At the HSE12s level, a neutral H_i center in TcSrO3 [Imma] (30-site supercell) shows a density of states within about 0.4 eV of the Fermi level of 0.327 states/eV per atom. At the LDA+SOC level, lacunar spinel V4GeSe8 shows a density of states within about 0.4 eV of the Fermi level of 0.723 states/eV per atom, a largest spin moment on one atom of 0.426 μB and a largest orbital moment on one atom, in size of 0.018 μB. According to r²SCAN-L, Al4Ag3CuPt2Rh2Ti4 [I-42m] has a density of states within about 0.4 eV of the Fermi level of 0.589 states/eV per atom. At the r2SCAN level, a neutral V_La center (next to 8 Cu and 4 Ge) in Cu3La2Ge [Fmmm] (supercell size: 36 atoms, reference: pure elements) shows a formation energy of 3.74 eV. At the HSE06 level, the CoMgAs(010) surface [Pnma] (film thickness 9.8 Å) shows a calculated band gap of 0.00 eV. According to r2SCAN, a Mg_Al center (next to 1 N) in Al3Ga2N3P2 [R3m] (on 1 of 12 sublattice sites) has a density of states within about 0.4 eV of the Fermi level of 0.085 states/eV per atom. At the optB88-vdW level, Bi substituting for Ca in Ca2CuO3 [Immm] (1 in 10) shows a density of states within about 0.4 eV of the Fermi level of 0.185 states/eV per atom. At the TM level, a Sn_Ni center in Ni (on 1 of 27 sublattice sites) shows a density of states within about 0.4 eV of the Fermi level of 1.332 states/eV per atom, a spin polarisation near the Fermi level of -64.09 % and a largest spin moment on one atom of 0.679 μB. According to LDA, a neutral V_Y center in Y2LaMg5 [I4/mmm] (supercell size: 40 atoms, reference: pure elements) (remark: doubtful: it includes the strain energy of another functional's geometry) has a formation energy of 1.49 eV. At the HISS level, the ZrScN2(10-10) surface [R-3m] (film thickness 9.2 Å) (remark: doubtful: it includes the strain energy of another functional's geometry) shows a surface energy of 3.04 J/m2. According to HISS, RhCo3Mg2Ca4 [C2] has a density of states within about 0.4 eV of the Fermi level of 0.404 states/eV per atom, a spin polarisation near the Fermi level of -7.88 % and a largest spin moment on one atom of 2.009 μB. According to HSE06, a neutral V_S center (next to 2 La and 4 Y) in Y5La3S8 [R-3m] (32-site supercell) has a density of states within about 0.4 eV of the Fermi level of 0.401 states/eV per atom. According to PBEsol, the Al2PtSr(11-20) surface [R-3m] (film thickness 8.6 Å) (remark: doubtful) has a density of states within about 0.2 eV of the Fermi level of 0.705 states/eV per atom. According to HSE06, a neutral Sc_i center in AlIn2Sc5 [I4/mmm] (32-site supercell) has a density of states within about 0.4 eV of the Fermi level of 0.752 states/eV per atom. At the PBEsol level, a S_N center in ordered Sc2In0.5Ga0.5N [P-6m2] (on 1 of 8 sublattice sites) shows a substitution energy of 0.77 eV. According to r²SCAN+D3(BJ), a neutral B interstitial in Bi4Se2S [R-3m] (28-atom cell) has a largest shift of a host atom of 0.831 Å. At the LDA level, ordered In0.4Ga0.6P0.8As0.2 [Cm] (remark: doubtful: it includes the strain energy of another functional's geometry) shows a formation energy of -0.29 eV/atom. At the r²SCAN+D4 level, NaCuF3 [Pnma] shows a volume of 11.5 Å³/atom. According to LDA, a neutral V_Ge center in willemite-type Zn2GeO4 (supercell size: 42 atoms, reference: pure elements) (remark: doubtful: it includes the strain energy of another functional's geometry) has a formation energy of 10.14 eV. According to r2SCAN, the ordered InP0.25As0.5Sb0.25(100) surface [I-42m] (film thickness 12.3 Å) has a mean distance to the nearest neighbour of 2.635 Å, a distance between the film's outermost nuclei of 9.667 Å and a shortest distance between two atoms of 2.550 Å. According to r²SCAN+SOC, Hf2ScN3 [P-3m1] (remark: doubtful: it includes the strain energy of another functional's geometry) has a formation energy of -2.04 eV/atom. According to HSE06+D3, a two-dimensional structure of CdCa2I6 [P-31m] (2 layers thick) has an ionization potential of 7.36 eV. At the HSEsol level, Zn3CdMg2S6 [P31m] shows a calculated band gap of 3.27 eV. At the LDA level, the (11-20) surface of Au2AgInSb [P3m1] (8.6 Å film) shows a work function of 4.73 eV.